Calculated properties

Within r2SCAN, Mo$_3$Al$_3$SiGe$_2$ (space group C2) is found to have an average distance between Ge and its 10 nearest neighbours of 2.707 Å and an average distance between Si and its 10 nearest neighbours of 2.692 Å.